Fm-3m GeTe(100) on Pnma SrCaSi(100)
functional: r²SCAN+rVV10 with HSE06 band edges
band offset VBM(film) − VBM(substrate): 0.0998 eV
band offset CBM(film) − CBM(substrate): -0.460 eV

Er3Si5 on Ge(110)
functional: r²SCAN with HSE06 band edges
remark: 4f levels left out
n-type Schottky barrier height: 0.590 eV
p-type Schottky barrier height: 0.0628 eV

film of Ca3PN(100) on SnTe(100), lattice match 3
functional: r²SCAN+rVV10 with HSE06 band edges
band offset VBM(film) − VBM(substrate): -0.0773 eV
band offset CBM(film) − CBM(substrate): 1.29 eV

GeSe(100) on a WSe2(0001) substrate, lattice match 2
functional: r²SCAN+rVV10
work of separation (WoS): 0.393 J/m^2
shortest film–substrate distance: 3.41 Å
dipole potential step across the interface: 0.0568 eV